Calculated properties

mBJ run on monoclinic ordered Cd0.5Zn0.25Hg0.25S in Pm, superlattice with 1/1 periodicity finished: calculated energy gap = 1.95 eV
DFT-HSE06 run on rhombohedral Zr2Mn2Zn6CuHg in R3m, superlattice with 1/1 periodicity finished: calculated energy gap = 0.00 eV
DFT-HSE06 run on Mg2YGe2 in I4/mmm finished: calculated energy gap = 0.00 eV
PBEsol+U+SOC run on tetragonal Y2CuInC in P4/mmm finished: calculated energy gap = 0.00 eV
DFT (LDA) run on V3Mo3Si2 in R-3, 2 + 2 superlattice finished: calculated energy gap = 0.00 eV
r2SCAN-L run on orthorhombic Cr4CoNiB4 in Pmmm, superlattice with 1/1 periodicity finished: calculated energy gap = 0.00 eV
DFT-r2SCAN run on hexagonal NbTaAl in P63/mmc finished: calculated energy gap = 0.00 eV
HSEsol run on AlB2-type NbB2 in P6/mmm finished: calculated energy gap = 0.00 eV; vs experiment: band gap = 0 eV (AlB2 type, a metal, no gap)